Computed values

HfAl2O5 (amorphous), reaction Al-O + H2 → Al-H + H-O of one molecule with one Al-O bond, one bond chosen as representative, 1.82 Å long, coordination 5 O at the attacked Al and 3 Al at the leaving O, angles to the bond at that O 98° and 132° by transition-state theory on r2SCAN+rVV10 (remark: not checked against measurements; a learned potential made the glass; other bonds change too; the search is unsure in glasses with a metal; the attacked bond doesn't fully break; no tunnelling or back reaction) -> log10 of the rate constant in s⁻¹ (once the molecule is beside the bond, 400 °C) 2.6, log10 of the rate per bond in s⁻¹ (in equilibrium with the gas at 1 bar, 400 °C) -13.6, log10 of the rate constant in s⁻¹ (once the molecule is beside the bond, 900 °C) 6.9, log10 of the rate per bond in s⁻¹ (in equilibrium with the gas at 1 bar, 900 °C) -5.1
a-In2O3, In atom (bonded to 6 O; 3.29 Å from the defect) at interstitial H (charge -1; as H on metal; nearest metals In at 1.9 Å, In at 2.1 Å, In at 2.9 Å, In at 3.3 Å and In at 3.4 Å) by r2SCAN meta-GGA (remark: not checked against measurements; a learned potential made the glass; usually not the lowest form at this charge; without the cell's charged background, about 0.2 eV higher per unit of positive charge; with the core hole its sign may differ) -> initial-state In 1s binding-energy shift (relative to its element's mean in the defect-free film) -0.05 eV, initial-state In 1s binding-energy shift (relative to the same atom without the defect) 0.06 eV
the reaction NiCl2* + H* → NiCl* + HCl* on Ni/Si-terminated NiSi(111) precovered with 2.6 H per nm², 1.16 nm² cell by harmonic transition-state theory on optB88-vdW//rev-vdW-DF2 (remark: the same calculation in rev-vdW-DF2 missed its lab check on clean surfaces' barriers; the layer rearranges into a higher form than its reference, and a lower one may exist; it may split as it lands; the barrier may be too low, as DFT didn't follow the whole path) -> log10 of the forward rate constant in s⁻¹ (200 °C, per site at unit coverages) 1.4, log10 of the forward rate constant in s⁻¹ (300 °C, per site at unit coverages) 3.6, log10 of the forward rate constant in s⁻¹ (400 °C, per site at unit coverages) 5.1
gas-phase dissociation SeCl(NEt2)⁺ → Se(NEt2) + Cl⁺ by ωB97M-V//ωB97X-D3(BJ) (remark: not checked against measurements; the ion is at best metastable) -> dissociation energy at 0 K 7.58 eV